Calculated properties

HSE06@PBE predicts that a (11$\bar{2}$0) slab of lanthanum yttriate (space group No. 164) (3.8 Å slab) has an electron affinity of 1.26 eV.

EAM (force field) predicts that a (0 1 0) slab of Ni-Cu-Al compound Ni$_{2}$CuAl$_{3}$ (space group No. 65) (18.4 Å slab) has a surface energy γ of 1.18 J m-2.

PBE+D3(BJ) gives InBiSc2Te6 (space group Pm) a highest zone-center phonon frequency of the computed cell of 232.6 1/cm and a mixing enthalpy with respect to R3m BiScTe$_{3}$ and R3m InScTe$_{3}$ of -0.925 meV per atom.

DFT (LDA) predicts that a (0 1 0) slab of tantalum(V) oxide (space group No. 65) (19.4 Å slab) has a surface energy γ of 0.90 J m-2.

DFT-PBE gives a (100) slab of MnVO$_{4}$ (manganese vanadium oxide) (film thickness ca. 10 Å, Miller indices {110} referred to the underlying tetragonal lattice) an a-axis lattice constant of 2.864 Å, a cell length b of 6.438 Å, an average nearest-neighbor distance of 1.851 Å and a distance between the outermost atomic planes of 8.848 Å.

rev-vdW-DF2 predicts that SnMoO5 (space group P21/m) has an a-axis lattice constant of 6.534 Å, a cell length b of 3.881 Å, a c-axis lattice parameter of 6.989 Å, a ρ of 5.524 g/cm³, an average nearest-neighbor distance of 1.879 Å and an angle β between the conventional lattice vectors a and c of 91.72 °.

DFT-PBEsol gives InVO3 (space group R3c) a magnetization M of 0.39 Bohr magnetons per atom.

PW91 gives a (1 0 0) slab of Al$_{3}$Ga$_{2}$P$_{3}$As$_{2}$ (space group No. 44) (7.9 Å slab) a theoretical E$_{g}$^dir of 1.341 eV.

DFT-PBE gives the Al$_{Si}$ defect (site 6 of 7) in 21R-carborundum (space group No. 160) (4.76% Al doping) an a-axis lattice constant of 3.103 Å, a c-axis lattice parameter of 53.30 Å, an average bond length at the dopant site (4 nearest neighbors) of 1.993 Å and a relative variation of the volume per atom of 0.793 %.

rev-vdW-DF2 gives HfTiSe$_{4}$ (hafnium titanium selenide) (space group No. 164) an electronic DOS in a window of about ±0.4 eV centered on the Fermi energy of 0.233 states/eV per atom.

DFT-PBEsol gives RbCsTeBr$_{6}$ (space group No. 216) a K$_{0}$ of 13 GPa.

LAK gives the In$_{Al}$ defect (next to 8 Al, 2 Ti and 2 W) in Ti-W-Al compound TiWAl$_{6}$ (space group No. 12) (substituted fraction x = 1/18) an electronic DOS in a window of about ±0.4 eV centered on the Fermi energy of 0.236 states/eV per atom.

RPBE predicts that a (1 0 0) slab of Al$_{2}$GaSbAs$_{2}$ (space group No. 119) (8.4 Å slab) (remark: doubtful: it includes the strain energy of another functional's geometry) has a surface energy γ of 0.51 J m-2.

MACE-MPA-0 (machine-learned potential) predicts that Mg2Zn3O5 (space group R3m) has a second-order elastic constant C$_{44}$ of 38.21 GPa and a Voigt-Reuss-Hill Poisson ratio ν$_{VRH}$ of 0.339.

DFT-PBEsol predicts that the In$_{Si}$ defect (next to 9 Si, 2 Ti and 3 Zr) in ZrTiSi$_{4}$ (zirconium titanium silicide) (space group No. 22) (substituted fraction x = 1/24) has an a-axis lattice constant of 4.956 Å, a cell length b of 8.465 Å, a c-axis lattice parameter of 8.790 Å, an average bond length at the dopant site (14 nearest neighbors) of 2.946 Å and a relative variation of the volume per atom of 1.895 %.

DFT-PBE predicts that the (11-20) surface of Hf2Zr2N3 (space group R3m) (6.4 Å film) has an average nearest-neighbor distance of 2.123 Å, a film thickness (nucleus to nucleus) of 4.946 Å and a minimum distance between any two atoms of 2.032 Å.

DFT-r2SCAN gives Sc$_{4}$InN$_{5}$ (scandium indium nitride) (space group No. 87) an a-axis lattice constant of 7.187 Å and a c-axis lattice parameter of 4.536 Å.

DFT-PBE gives a (1 0 0) slab of Ru$_{2}$NiSi$_{6}$ (ruthenium nickel silicide) (space group No. 71) (7.7 Å slab) an electronic DOS in a window of about ±0.2 eV centered on the Fermi energy of 0.414 states/eV per atom.

MACE-MPA-0 (machine-learned potential) predicts that the (010) surface of Ga3Al2As2Sb3 (space group Cm) (6.3 Å film) has a surface energy γ of 0.48 J m-2.

RPBE predicts that a (10-10) film of LiAuSn (about 8 Å thick, with Sb for the outermost Sn) (remark: doubtful) has an electron work function of 4.28 eV.

DFT-PBEsol gives the (111) surface of L12 TiZn3 (space group Pm-3m) (13.4 Å film) an electronic DOS in a window of about ±0.2 eV centered on the Fermi energy of 0.772 states/eV per atom.

DFT-PBE predicts that a (0 0 1) slab of alpha-elemental iron (18.4 Å slab) has an electron work function of 3.90 eV. Experiment gives the (001) surface of Fe (Im-3m) a work function of 4.68 eV (bcc, single crystal, (001) face).

DFT-PBEsol predicts that the Zn$_{Ga}$ defect (site 1 of 2) in In$_{2}$GaN$_{3}$ (indium gallium nitride) (space group No. 156) (substituted fraction x = 1/6) has a substitution energy of 2.05 eV.

PBE+D3(BJ) predicts that the Ta$_{W}$ defect (next to 5 S and 1 Te) in W$_{4}$S$_{5}$Te$_{3}$ (space group No. 8) (substituted fraction x = 1/8) has a substitution energy of -0.95 eV.

DFT-PBE gives the Ti$_{Ga}$ defect in Cu$_{2}$ScGaO$_{4}$ (copper scandium gallium oxide) (space group No. 164) (substituted fraction x = 1/4) an a-axis lattice constant of 3.159 Å, a c-axis lattice parameter of 11.50 Å, an average bond length at the dopant site (6 nearest neighbors) of 2.079 Å and a relative variation of the volume per atom of 1.014 %.

DFT-PBEsol predicts that Bi$_{2}$Se$_{2}$S (space group No. 62) has an average nearest-neighbor distance around S (CN = 3) of 2.735 Å.

DFT-PBE predicts that a neutral Hf vacancy in HfTe2 (space group P-3m1) (27-atom cell, Hf-rich) (remark: doubtful: it includes the strain energy of another functional's geometry) has an energy of formation of 4.13 eV.

DFT-PBEsol predicts that a (0 0 1) slab of SrCaSi (strontium calcium silicide) (space group No. 62) (4.5 Å slab) has an IP of 2.11 eV.

r²SCAN+D3(BJ) gives a sheet of GeSSe (space group P3m1) (3 layers) (remark: doubtful) an electron affinity of 6.26 eV.

DFT (LDA) predicts that the (10-10) surface of CoCu (space group P-3m1) (4.3 Å film) has a theoretical band gap E$_{g}$ of 0.00 eV.

DFT-PBE predicts that the Ag-Cu-Sn compound Ag$_{5}$CuSn$_{2}$ (space group No. 25) has an electronic DOS in a window of about ±0.4 eV centered on the Fermi energy of 0.257 states/eV per atom.

SevenNet-0+D3(BJ) (machine-learned potential) predicts that SnGe$_{3}$Si$_{2}$N$_{8}$ (space group No. 6) has an enthalpy of formation of -0.44 eV per atom.